clean, unfunctionalized surface of amorphous Al<sub>2</sub>O<sub>3</sub>, tricarbonyl(2,3-dimethylbutadiene)ruthenium adsorbed, 1.11 nm² cell
functional: transition-state theory on HSE06-D3(BJ)//r2SCAN+rVV10
remark: not checked against measurements; one patch of a glass that a learned potential made
Arrhenius activation energy for molecular desorption (250 °C): 1.14 eV
log10 of the molecular desorption rate constant in s⁻¹ at 150 °C: 5.7
log10 of the molecular desorption rate constant in s⁻¹ at 250 °C: 8.4
log10 of the molecular desorption rate constant in s⁻¹ at 350 °C: 10.1
log10 of the molecular desorption rate constant in s⁻¹ at 450 °C: 11.4